DFT results

Formula; Symmetry; Method; Result; observed
SnSi3O8; Fmm2; r2SCAN0; computed smallest direct gap 6.366 eV; -
barium nickel tungstate; Fm-3m; LDA+U; largest spin moment on one atom 1.691 μB; ordered moment 2.3 μB (perovskite, for Ni, neutron diffraction)